When gaseous CF3CHFCF2 is calculated with ωB97M-V//ωB97X-D3(BJ) (remark: not checked against measurements), the adiabatic ionisation potential (AIP) is 8.61 eV.